Q: What does rev-vdW-DF2 give for the band of the rock of CH3 bonded to Si (the highest in wavenumber of 3 such; 3 modes per cell) at the reacting site before the step O-SiMe3* + SiCl4 → O-SiCl3* + SiMe3Cl (earlier: SiMe3(NMe2) binds at O-H and loses NMe2 as HNMe2) on hydroxylated α-cristobalite SiO2(101) (single silanols, 4.9 OH/nm²) (1.6 nm² cell) (remark: such values missed their lab check in r2SCAN+rVV10)?
A: The harmonic wavenumber (intensity-weighted mean) is 839 cm-1.

Q: What does r²SCAN on HSE06 geometries give for a sulfur–calcium defect pair (SO–CaHf) in monoclinic HfO2 (P2_1/c, monoclinic) (charge -1, spin 1/2, on the O site with 3 Hf at a mean 2.08 Å, about C1 symmetry, nucleus: O with 3 Hf at 2.08 to 2.15 Å, 2.57 Å from the atom with the most spin) (remark: this charge is never the stable one)?
A: The net spin on the atom (in its Voronoi cell) is 0.033 electrons.